According to DFT (r2SCAN), tellurium on the carbon site in 3C-carborundum (defect charge +1, spin magnetic moment 1 μB) has a radial distance R of the 4 nearest Si atoms from Te of 2.36 Å and a force constant k of the Te–Si stretch (4 nearest Si atoms) of 13.7 eV/Å².